Computed values

GGA-PBEsol run on Co2Al5 (P63/mmc) finished: ΔHf = -0.47 eV atom⁻¹; vs expt.: formation enthalpy -70 kcal/mol (298 K)
HSE06 run on Ti5V7(10-10) surface (P-3m1), film 4.3 angstroms in thickness finished: vacuum work function = 4.02 eV
HSEsol run on B8 BaO(11-20) surface, film 7.5 angstroms in thickness (remark: doubtful: it includes the strain energy of another functional's geometry) finished: γ_surf = 0.53 J/m2
GGA-PBEsol run on Ni2AgCuAl6 (P3m1), neutral Ni vacancy (site 1 of 2), 40-atom cell finished: N(E) within ~0.4 eV of EF = 0.222 states/eV per atom
HSE06+D3(BJ) run on In2TeSe (P-6m2), As-on-Te substitution, with 25% arsenic (remark: doubtful) finished: net spin magnetisation per cell = 0.125 μB, largest on-site spin moment = 0.030 μB
SevenNet-0 (machine-learned potential) run on PdAu6Cu (P4/mmm), neutral Cu-on-Pd antisite, 32-atom cell, from the pure elements finished: defect formation enthalpy ΔHf = 0.25 eV
r²SCAN run on Mg2SiO4 (Cmc21), Ta-on-Mg substitution (4-fold site), site fraction 1/12 finished: net spin magnetisation per cell = 1 μB, largest on-site spin moment = 0.553 μB
rev-vdW-DF2 run on HfPtPd2 (I4/mmm) finished: N(E) within ~0.2 eV of EF = 0.419 states/eV per atom, avg. Fermi velocity vF = 4.397 10⁵ m/s
GGA-PBEsol run on SrZnSb2 (I4/mmm) finished: ΔHf = -0.58 eV atom⁻¹
optB88-vdW run on Ru2Si, (010)-oriented slab, thickness ≈ 8 Å, W substituted for the outermost Ru finished: N(E) within ~0.2 eV of EF = 0.824 states/eV per atom
r²SCAN run on MoInO4(010) surface (Cmmm), film 13.6 angstroms in thickness finished: vacuum work function = 4.93 eV
GGA-PBEsol run on CsLiTlBi (R3m), (11-20) surface, 9.8 Å film finished: γ_surf = 0.33 J/m2